Simulation summary

trigonal Ru2CoSi6 in No. 164, using the CoNi2Si6 cell parameters | DFT (PBE) | average distance from each atom to its closest neighbor 2.291 Å | mean bond length between the Ru site and its 8 nearest neighbours 2.376 Å
Ga7P6As in Imm2, +2% uniaxial strain along [100], other dimensions held | DFT (PBE) | average distance from each atom to its closest neighbor 2.397 Å | shortest center-to-vertex distance in the Ga coordination polyhedron 2.386 Å | distance from Ga to its farthest first-shell neighbor 2.478 Å